Simulation summary

Within r2SCAN+rVV10, the etch step Br2(g) → Br (on a further Br) + Br (on the site's neighbour Br and a further Br), with none of the surface's bonds parted (the first reaction of Br2 near the Ge-Ge back bond of (*Ge)3GeBr) on Ge(111):Br (1 Br per top Ge) (simulation cell of 1.25 nm²) is found to have a scissile Br–Br bond length in the transition-state geometry of 3.25 Å.